Computed values

bare anatase TiO2(101), surface Ti atom (bonded to H and 5 O; 0.7 Å below the adsorbate-free surface's top heavy atom) beside the adsorbed product of the step SiH3* → SiH2* + H* (earlier: SiH3(NiPr2) dissociates at its bond to NiPr2), coverage 0.86 per nm² / PBEsol ΔSCF on r2SCAN+rVV10 geometries (remark: its lab check passed, but had no case like this; the product may have lower forms; less sure, as electrons probably drifted into a level that the hole pulls down; less sure for a transition metal in a compound) / Ti 2p3/2 chemical shift referenced to the substrate's own Ti 2p3/2 line -0.61 eV